Within PBEsol, tetragonal ZrTa$_2$N in #129 is found to have a density of electronic states g(E) within roughly 0.2 eV on either side of the Fermi level of 0.638 states/eV per atom. Within TM, a sulfur-for-oxygen substitution ($\mathrm{S_{O}}$) (next to 1 Ge, 1 Hf and 1 Si) in orthorhombic HfGeSi$_2$O$_8$ in #35 (1-in-16 replacement) is found to have a calculated largest energy gap near the Fermi level of 3.062 eV and a calculated HOMO-LUMO energy gap ΔE$_{HL}$ of 3.062 eV. Within HSE12s+SOC, hexagonal HfZr$_2$ (10-11) in #191 (10.0 Å thick) is found to have a work function of 3.9 eV. Within r²SCAN+D3(BJ), a neutral O interstitial in Ca4MgSe5 in R-3m (30-atom cell, from the pure elements) is found to have an energy of formation of -1.2 eV. Within PBEsol, the neutral iridium vacancy ($\mathrm{V_{Ir}}$) (11-fold site) in rhombohedral Zr$_2$Ir$_3$In$_2$ in #166 (supercell of 28 atoms) is found to have a density of electronic states g(E) within roughly 0.4 eV on either side of the Fermi level of 0.404 states/eV per atom. A zinc-for-indium substitution ($\mathrm{Zn_{In}}$) (site 2 of 2) in monoclinic In$_2$Ga$_2$AsSb$_3$ in #6 (1-in-8 replacement) was studied in HSE06, where its calculated HOMO-LUMO energy gap ΔE$_{HL}$ equals 0.000 eV. triclinic Ta$_3$Re$_3$S$_{11}$Cl in #1 (dopant pair: middle) was studied in HSE12s (remark: doubtful: it includes the strain energy of another functional's geometry), where its energy change ΔE on forming the pair from isolated defects equals 0.744 eV. orthorhombic Ta$_2$Ni$_5$ in #72 was studied in PET-OMat-S (machine-learned potential), where its cell volume per atom equals 13 A^3/atom.